Computed values

Task: estimate the r²SCAN+rVV10 result for MoF6 on 1 ML OH-capped 4H-SiC(0001) (one OH atop each top Si) (not dissociated, surface concentration 1.02E14 cm-2) (remark: the gap nearly closes, so it's sensitive to the cell and method; an idealized termination).
Answer: adsorbate net charge from Bader analysis -0.11 e and adsorbate-induced shift of the vacuum level 0.42 eV

Q: What does r²SCAN+rVV10 give for the Co(CO)3(NO) adsorption complex on OH-covered amorphous Al2O3, with 7.2 OH groups/nm² (not dissociated, surface concentration 0.90E14 cm-2) (remark: one small patch, and a learned potential made the glass; the surface is metastable, as it has a lower form)?
A: The adsorbate net charge from Bader analysis is -0.03 e and the adsorbate-induced shift of the vacuum level is -0.14 eV.

Q: What does r²SCAN+rVV10 give for TiI4 adsorbed on bare C54-TiSi2(001) (coverage 0.64 per nm², intact) (remark: partly dissociated, with a bond stretched by over 18%; the thin slab distorts; the surface is metastable, as it has a lower form)?
A: The adsorbate net charge from Bader analysis is -0.94 e and the ΔΦ is 0.44 eV.

Task: estimate the rev-vdW-DF2 result for CH3CC on N-precovered Ru(0001) (3.9 N/nm²) (surface cell area 1.02 nm²) (remark: the search may have missed a lower arrangement of the layer).
Answer: q_ads (Bader) -0.49 e, Δφ on adsorption -0.49 eV and upper end of the adsorbate's harmonic vibrational spectrum 3005 cm-1

Q: What does rev-vdW-DF2 give for the Ir(CH2CHCHCH2)/Ir(211) adsorption system?
A: The q_ads (Bader) is -0.09 e, the work function change upon adsorption at one adsorbate per 1.09 nm² is -0.80 eV and the upper end of the adsorbate's harmonic vibrational spectrum is 3083 cm-1.

Q: What does r²SCAN+rVV10 give for TiCl4 adsorbed on chlorinated monoclinic HfO2(-111), with 2.3 terminal Cl and 6.9 bridging Cl per nm² (coverage 0.76 per nm², intact)?
A: The adsorbate net charge from Bader analysis is 0.01 e and the adsorbate-induced shift of the vacuum level is -0.06 eV.

Q: What does r²SCAN+rVV10 give for H2S on the clean TiO2-terminated tetragonal SrTiO3(001) surface (not dissociated, surface concentration 0.83E14 cm-2) (remark: the real surface's reconstruction is left out)?
A: The adsorbate net charge from Bader analysis is 0.08 e and the adsorbate-induced shift of the vacuum level is -0.33 eV.

Q: What does r²SCAN+rVV10 give for Hf(OEt)4 adsorbed on amorphous SiO2 with 4.1 F per nm² (not dissociated, surface concentration 0.69E14 cm-2) (remark: one small patch, and a learned potential made the glass; the surface is metastable, as it has a lower form)?
A: The adsorbate net charge from Bader analysis is 0.03 e and the adsorbate-induced shift of the vacuum level is -0.94 eV.

Q: What does rev-vdW-DF2 give for CH3CHCHCH2 adsorbed on Rh(211)?
A: The q_ads (Bader) is -0.06 e, the work function change upon adsorption at one adsorbate per 1.07 nm² is -0.68 eV and the upper end of the adsorbate's harmonic vibrational spectrum is 3055 cm-1.

Task: estimate the rev-vdW-DF2 result for SiIN(C(CH3)(NCH(CH3)2))(CH(CH3)2) adsorbed on the Si-terminated CoSi2(111) surface.
Answer: q_ads (Bader) -0.23 e, work function change upon adsorption at one adsorbate per 1.49 nm² -1.17 eV and upper end of the adsorbate's harmonic vibrational spectrum 3099 cm-1

Q: What does rev-vdW-DF2 give for SiH3 adsorbed on Si-terminated MnP-type RhSi(011) (axes b < a < c) (remark: some starts fell apart, so it may be short-lived)?
A: The q_ads (Bader) is 0.22 e, the work function change upon adsorption at one adsorbate per 1.58 nm² is -0.07 eV and the upper end of the adsorbate's harmonic vibrational spectrum is 2130 cm-1.

Q: What does r²SCAN+rVV10 give for trisilylamine adsorbed on Si0.5Ge0.5(100)-(2×1), with one Cl on each dimer atom (not dissociated, surface concentration 0.82E14 cm-2) (remark: one random arrangement of the alloy; at best metastable, as a reacted form is lower in r2SCAN+rVV10)?
A: The adsorbate net charge from Bader analysis is 0.01 e and the adsorbate-induced shift of the vacuum level is 0.00 eV.

Q: What does rev-vdW-DF2 give for cyclo[CH(O)CHCHCHCHCHCHCH](ads) on Cu(111)?
A: The q_ads (Bader) is -0.97 e, the work function change upon adsorption at one adsorbate per 0.9 nm² is -0.91 eV and the upper end of the adsorbate's harmonic vibrational spectrum is 3054 cm-1.

Task: estimate the rev-vdW-DF2 result for SiCl2N(CH3)2 adsorbed on Si-terminated tetragonal MoSi2(112).
Answer: q_ads (Bader) -0.51 e, work function change upon adsorption at one adsorbate per 1.24 nm² -0.43 eV and upper end of the adsorbate's harmonic vibrational spectrum 3049 cm-1

Q: What does r²SCAN+rVV10 give for SiCl4 on clean AlN(10-10) (not dissociated, surface concentration 1.08E14 cm-2) (remark: at best metastable, as a reacted form is lower in r2SCAN+rVV10)?
A: The adsorbate net charge from Bader analysis is -0.06 e and the adsorbate-induced shift of the vacuum level is -0.90 eV.

Task: estimate the r²SCAN+rVV10 result for NO adsorbed on TiN(111), with a full layer of NH in the places of the next N (coverage 1.08 per nm², intact) (remark: an idealized termination; a bond of the surface opens).
Answer: adsorbate net charge from Bader analysis -1.01 e, ΔΦ 1.65 eV and adsorbate magnetic moment, Hirshfeld spin analysis, magnitude 0.89 μB